## lithium manganese fluoride Li2MnF3 (P4/mmm, tetragonal)
HSE06 results
volume: 11.7 Å³ per atom